DFT results

reaction Al(N(CH3)2)2(CH3O)* → Al(N(CH3)2)(CH3O)* + N(CH3)2* on Al-terminated Al3Ta(110) / rev-vdW-DF2 (remark: this method missed its lab check) / activation barrier from the adsorbed reactant 0.93 eV / energy of the transition state relative to the gas-phase reactant -2.49 eV
the reaction Mo(PF3)4* → Mo(PF3)3* + PF3* on Mo(110) / RPBE//rev-vdW-DF2 (remark: an earlier saddle may be higher) / activation barrier from the adsorbed reactant 0.26 eV
the reaction Ni(CH2CHCH2)* → Ni* + CH2CHCH2* on Ni-terminated δ-Ni2Si(100) (axes b < a < c) / RPBE//rev-vdW-DF2 (remark: the saddle has no imaginary mode on a rigid slab) / activation barrier from the adsorbed reactant 0.23 eV
SiH2F2(a) → SiH2F(a) + F(a) on the Si-terminated (111) face of TiSi2, Strukturbericht C54 / optB88-vdW//rev-vdW-DF2 (remark: the same calculation in rev-vdW-DF2 missed its lab check) / activation barrier from the adsorbed reactant 0.78 eV / energy of the transition state relative to the gas-phase reactant 0.45 eV
reaction Ni(Cp)* → Ni* + (Cp)* on Al/Ni-terminated NiAl(110) precovered with 2.4 Ni(Cp) per nm², 1.64 nm² of surface per periodic cell / RPBE//rev-vdW-DF2 (remark: the barrier may be too high, as the path starts above the reactants' lowest state; the saddle has no imaginary mode on a rigid slab; a lower path may have been missed; DFT didn't follow the whole path) / activation barrier from the adsorbed reactant 1.33 eV / reverse activation barrier from the separately adsorbed products 0.26 eV
cyclo[C(CH2CH3)(SiH)CHCHCHCH](ads) → cyclo[C(CH2CH3)(Si)CHCHCHCH](ads) + H(ads) on the mixed Ru/Si-terminated (110) surface of CsCl-structured RuSi / optB88-vdW//rev-vdW-DF2 (remark: the same calculation in rev-vdW-DF2 missed its lab check) / activation barrier from the adsorbed reactant 0.69 eV
dissociation of Al(acac)* into Al* and acac* on Ru(10-11), acac: acetylacetonate / r²SCAN+rVV10//rev-vdW-DF2 (remark: the same calculation in rev-vdW-DF2 missed its lab check; the barrier may be too low, as DFT didn't follow the whole path) / activation barrier from the adsorbed reactant 1.46 eV
Al(CH3)ClI* dissociation to Al(CH3)I* + Cl* on the Al3Sc(111) surface exposing both Al and Sc / RPBE//rev-vdW-DF2 / activation barrier from the adsorbed reactant 0.33 eV / energy of the transition state relative to the gas-phase reactant -0.75 eV